Cu4TlRbCl4I2 (Pm) | DFT-HSE06 | mean distance from the Tl site to its 6 nearest neighbours: 3.349 Å
GeTl2S4 (C2/m) | DFT-r2SCAN | mean distance from the Tl site to its 6 nearest neighbours: 2.794 Å